First-principles data

With ωB97M-V/SMD//B3LYP-D4, we obtain for Ge–Si bond oxidation by peracetic acid in water (Ge(OH)₂F–SiH₃ cluster model of SiGe) (reactants plus 3 explicit H2O, etchant conc. 1 M, multistep oxidative route) (remark: this method missed its lab check) an electronic energy of the reactant complex relative to the isolated reactants of -44.2 kJ/mol, a ΔEel(separated reactants → TS1, Ge–O formation + H transfer) of -21.0 kJ/mol, an adduct-intermediate electronic energy measured from the reactants at infinite separation of -30.1 kJ/mol, an electronic energy of the second transition state relative to the separated reactants (Si-O forms, Ge-Si breaks, O-O breaks and H transfer) of 13.7 kJ/mol and a product complex (PC) electronic energy relative to infinitely separated reactants of -489.5 kJ/mol.
With r2SCAN+rVV10, we obtain for PhSH adsorbed on amorphous Al2O3 with 7.2 OH per nm² (adsorbed without dissociation, 0.90/nm²) (remark: not checked against measurements; one small patch, and a learned potential made the glass; the surface is metastable, as it has a lower form) a binding energy to the surface (negative if bound) of -1.07 eV.
With rev-vdW-DF2, we obtain for Hf-for-S substitution in a freestanding 2H-phase MoS₂ monolayer a lowest-energy charge state for a mid-gap Fermi level of 0.00 e.
Calculations on nickel substituting for hafnium in m-hafnium dioxide (charge -1, spin 1/2, about C1 symmetry, nucleus: O with 1 Ni at 1.86 Å and 2 Hf at 2.05 to 2.06 Å, 1.86 Å from the atom with the most spin) with DD-PBE0 on HSE06 geometries (remark: the ground state is unsure) yield an isotropic part of the ¹⁷O hyperfine tensor of -8.16 MHz, an anisotropic ¹⁷O hyperfine coupling constant b (A∥ = a + 2b) of 5.96 MHz, a ¹⁷O quadrupole coupling constant of -6.38 MHz and a Voronoi spin population of the atom of -0.046 electrons.
Calculations on the reaction [C2H3O2]* + Hf(NMe2)4 → NMe2* + [C2H3O2]Hf(NMe2)3* (Hf(NMe2)4 = tetrakis(dimethylamido)hafnium) at a full inhibitor layer of acetic acid (bound by AcOH + OH* → C2H3O2* + H2O; 4.1 per nm²), less one molecule per cell, on a-TiO₂ (4.1 OH/nm²) (1.46 nm² supercell) with HSE06-D3(BJ)//r2SCAN+rVV10 (remark: not checked against measurements; one patch of a glass that a learned potential made; other bonds change too) yield a ΔE_rxn (separated reactants → adsorbed products) of -1.36 eV.
Calculations on the etch step (*O)2(*S)SiF + HCl(g) → (*O)(*S)SiClF + *OH (HCl breaking the Si-O back bond; S in place of one of the site's O neighbours) on SiO₂(101) (α-cristobalite) with a surface hydroxyl density of 4.9 nm⁻² in the form of single silanols (1.63 nm² surface cell) with transition-state theory on ωB97M-V//r2SCAN+rVV10 (remark: r2SCAN+rVV10 missed its lab check on barriers) yield a lg(r/s⁻¹) per free surface site at 25 °C, starting from the gas at a pressure of 1 Torr of -19.7, a lg(r/s⁻¹) per free surface site at 250 °C, starting from the gas at a pressure of 1 Torr of -10.2, a lg(r/s⁻¹) per free surface site at 600 °C, starting from the gas at a pressure of 1 Torr of -5.1, a log10 k_ads→TS (s⁻¹) at 25 °C, adsorbed state as reactant of -13.6 and a log10 k_ads→TS (s⁻¹) at 250 °C, adsorbed state as reactant of -2.6.
With r2SCAN + SOC + Boltzmann transport with a constant mean free path, we obtain for B2 LuAu (after r2SCAN structural relaxation) (remark: the same calculation in r2SCAN missed its lab check) a weak-field ordinary Hall coefficient at 295 K of 0.642 ×10⁻¹⁰ m³/C.
Calculations on the (100) face of carbon in Fd3̄m (C atom 2.42 Å beneath the top atom of a 19.6 Å slab, cleaved across a 0.89 Å interlayer gap, with a 2.52 × 5.03 Å reconstructed surface cell) with DFT-r2SCAN yield a Bader effective charge Q of -0.01 e and a minimum C-C distance of 1.573 angstrom.
Calculations on aluminum substituted on the hafnium site at the 180° domain wall on (010) in ferroelectric Pca2_1 HfO₂ (Pbca-type wall (tetragonal X2⁻ mode changes sign, polar layers in register), net charge -1, defect at fractional position (0, 0, 0) of the nonpolar parent, wall area 53 Å² per defect, wall migration by the shift-across path (O crosses the cation plane)) with LDA on r2SCAN+rVV10 geometries (remark: not checked against measurements) yield an energy barrier for moving the defect-free domain wall over the same wall area of 0.840 eV.
With r2SCAN + a Boltzmann size-effect model, we obtain for B2 PdCu (Fuchs–Sondheimer p = 0, no grain-boundary scattering, averaged over orientations) (remark: not checked against measurements; its bulk resistivity comes from a calculation that missed its lab check) a 295 K resistivity of a square nanowire, 5 nm × 5 nm cross-section of 23.7 μΩ-cm, a 295 K resistivity of a square nanowire, 10 nm × 10 nm cross-section of 13.9 μΩ-cm, a 295 K resistivity of a square nanowire, 20 nm × 20 nm cross-section of 8.87 μΩ-cm and a 295 K resistivity of a square nanowire, 50 nm × 50 nm cross-section of 5.73 μΩ-cm.
Calculations on a vacancy on the gallium sublattice in IGZO in P2/m (ordered-cation model, N↑ − N↓ equivalent to 1 μB at q = 0 and 0 μB at q = -1) with r2SCAN + one-dimensional multiphonon theory with HSE06 coupling (remark: one charge is never the lowest (negative U); the same atoms are lower as another defect; the spin is unsure; the carrier changes its orbital on the way; from an extrapolated curve; near or past the s-wave limit, so it only shows fast capture; depends on where the coupling is taken; such values missed their lab check badly, and real capture can be far faster) yield a σp(T = 300 K) for direct multiphonon capture of a hole at a defect of charge -1 of 2e-13 cm².
Calculations on the triply charged cation [TiCl(H₂O)₅]³⁺ in water (S = 0 state in an octahedral environment) with B3LYP-D4/C-PCM with no outer waters yield a highest ν_harm of 3777 cm^-1.
With RPBE//r2SCAN+rVV10, we obtain for (100)-(2×1) Si₀.₅Ge₀.₅ with a single H on each dimer atom, having adsorbed 1.6 HF per nm² (1.23 nm² surface cell) (remark: a rebuilt layer, which a real surface needn't reach; one random arrangement of the alloy; r2SCAN+rVV10 missed its lab check on level shifts) a vacuum level shift relative to the unmodified surface, referenced to the electrostatic potential deep in the slab of 0.18 eV.
With ωB97M-V//ωB97X-D3(BJ), we obtain for the SbBr₂⁻ + NH₂ dissociation channel of gas-phase SbBr₂(NH₂)⁻ (remark: not checked against measurements; a ground state's spin is unsure) a dissociation energy (T = 0 K) of 2.64 eV.
With r2SCAN+rVV10, we obtain for polar o-Hf₀.₂₅Zr₀.₇₅O₂ with 3.12% of the cations replaced by Ge (fully relaxed, single Zr₂₄Hf₇GeO₆₄ SQS) a cell volume divided by the number of cation sites of 33.67 Å^3 and an avg. polar displacement of anions vs. ideal fluorite lattice sites of 0.266 angstrom.
Calculations on the gas-phase dissociation AlH3(NMe3) → AlH2(NMe3) + H with ωB97M-V//ωB97X-D3(BJ) (remark: not checked against measurements) yield a dissociation energy at 0 K of 3.87 eV.
Calculations on ZrO₂:Lu (18.8 cat%) in the monoclinic P21/c phase with compensating V_O on 4.69% of sites (fully relaxed, single Zr₂₆Lu₆O₆₁ SQS) with DFT-PBEsol (remark: not checked against measurements; the polar phase is strongly distorted; the monoclinic phase is strongly distorted) yield an energy relative to the polar orthorhombic Pca2_1 phase of -30.8 meV per formula unit.
Calculations on gaseous GeH2(C2H4) (name: (ethylene)dihydridogermanium) with binary-encounter-Bethe (BEB) theory on Hartree-Fock orbitals with an ωB97M-V threshold (remark: not checked against measurements) yield a total cross section for ionization by electron impact at 10 eV of 0.564 Å², a total cross section for ionization by electron impact at 12 eV of 1.29 Å², a total cross section for ionization by electron impact at 15 eV of 2.75 Å², a total cross section for ionization by electron impact at 20 eV of 4.93 Å², a total cross section for ionization by electron impact at 30 eV of 7.91 Å² and a total cross section for ionization by electron impact at 50 eV of 9.87 Å².
Calculations on layered hexagonal (held flat) AlN with Ca on 8.33% of the cation sites and Ge on 8.33% of the cation sites (stress-free, one quasi-random Al40Ca4Ge4N48 cell) with r2SCAN+rVV10 (remark: not checked against measurements) yield a ΔE vs. wurtzite (B4) of 251.6 meV per formula unit.
Calculations on the gas-phase oxidative addition Rh(EtCp) + SiH4 → RhH(EtCp)(SiH3) with ωB97M-V//ωB97X-D3(BJ) (remark: this method missed its lab check on transition metals' reaction enthalpies) yield a ΔrH(298 K) of -190.3 kJ/mol, a Gibbs free energy of reaction at 100 °C and 1 bar of -127.8 kJ/mol, a Gibbs free energy of reaction at 200 °C and 1 bar of -111.0 kJ/mol, a Gibbs free energy of reaction at 300 °C and 1 bar of -94.4 kJ/mol and a Gibbs free energy of reaction at 400 °C and 1 bar of -77.9 kJ/mol.
Calculations on gaseous Mg(OH)(OEt) (name: ethoxo(hydroxo)magnesium) with CCSD(T)//ωB97X-D3(BJ) (remark: not checked against measurements) yield a VIE of 9.69 eV, an adiabatic ionisation energy of 9.21 eV, an adiabatic electron affinity Eea of 0.32 eV and a first VDE of the corresponding monoanion of 1.10 eV.
With RPBE//rev-vdW-DF2, we obtain for the reaction SiCl* + H* → HCl* + Si* on Si-terminated tetragonal MoSi2(112) (remark: the surface itself rearranges) an activation energy Ea (reference: reactants adsorbed separately) of 1.46 eV.
Calculations on a single gas-phase pair of neutral Kr and La atoms (lowest electronic state found, unrestricted calculation) with scalar-relativistic ωB97M-V (remark: unlike r2SCAN's) yield a number of spin-up minus spin-down electrons with the atoms 1.2 Å apart of 1, a number of spin-up minus spin-down electrons with the atoms 1.6 Å apart of 1, a number of spin-up minus spin-down electrons with the atoms 3 Å apart of 1, a number of spin-up minus spin-down electrons with the atoms 3.25 Å apart of 1 and a number of spin-up minus spin-down electrons with the atoms 3.5 Å apart of 1.
With optB88-vdW//r2SCAN+rVV10, we obtain for the reaction Ru(EtCp)2 → C14H17Ru* + H* (by C-H scission; Ru(EtCp)2 = bis(ethylcyclopentadienyl)ruthenium) at a full inhibitor layer of butylphosphonic acid (bound by BuPO3H2 → PC4H10O3* + ½ H2; 5.4 per nm²), less one molecule per cell, on bare Cu(111) slab (1.48 nm² supercell) (remark: not checked against measurements; the inhibitors move aside, over an unknown barrier; the reference layer relaxed to a lower form) a ΔE_rxn (separated reactants → adsorbed products) of 1.85 eV.
Calculations on isopropanol adsorbed on bare Mo(110) slab (1.12 nm² supercell) with RPBE//r2SCAN+rVV10 (remark: not checked against measurements) yield an adsorption energy for molecular (undissociated) adsorption, negative if favorable of -0.13 eV.
Calculations on the gas-phase dissociation GeMe3(OMe) → GeMe2(OMe) + CH3 with B2GP-PLYP-D3(BJ)//ωB97X-D3(BJ) (remark: not checked against measurements) yield a dissociation energy at 0 K of 3.37 eV.
With PBE0-D3(BJ)//ωB97X-D3(BJ), we obtain for the gas-phase dissociation Si(CH2SiMe3)Cl3 → SiCl3 + CH2SiMe3 (remark: not checked against measurements) a dissociation energy at 0 K of 3.93 eV.
With DFT-r2SCAN, we obtain for tin substituting for aluminum in ruthenium aluminide in Pm3̄m a q_Bader(Sn) of 0.60 e, a Sn site moment, m(Sn) of 0.0 μ_B, a defect relaxation volume of 6.6 Å^3, a shortest tin-ruthenium distance of 2.63 angstrom and a shortest tin-aluminum distance of 3.02 angstrom.
Calculations on the polar Pca2₁ phase of HfO₂ with 3.12 cat.% Mg and compensating vacancies on 1.56% of O sites ((001) film, -2% biaxial strain, Hf₃₁MgO₆₃ SQS cell, homogeneous polarization switching via the tetragonal phase) with r2SCAN+rVV10 (remark: this method missed its lab check; real films switch at far lower fields) yield a forward-switching intrinsic Ec, from the steepest gradient of the energy–polarization path of 16.7 MV/cm and an intrinsic coercive field for backward switching, from the steepest slope of the energy path of 14.9 MV/cm.
Calculations on WF₂/W(110) with optB88-vdW//rev-vdW-DF2 (remark: the same calculation in rev-vdW-DF2 missed its lab check) yield a formation energy referenced to solid W and gas-phase HF and H₂ of -2.16 eV.
Calculations on the gas-phase dissociative electron attachment e⁻ + Zn(OH)(hfac) → Zn(hfac)⁻ + OH (hfac: hexafluoroacetylacetonato) with ωB97M-V//ωB97X-D3(BJ) (remark: not checked against measurements) yield a thermodynamic threshold (T = 0 K) of 1.69 eV.
Calculations on manganese at an interstitial site in silicon-I (charge +2, spin 5/2, about Td symmetry, nucleus: Si with 4 Si at 2.35 to 2.36 Å, 5.96 Å from the atom with the most spin, mean of 12 alike) with r2SCAN on HSE06 geometries (remark: the isotropic part lacks core polarization) yield an A_iso(²⁹Si) of -0.60 MHz and an anisotropic ²⁹Si hyperfine constant b (A∥ = a + 2b) of -0.24 MHz.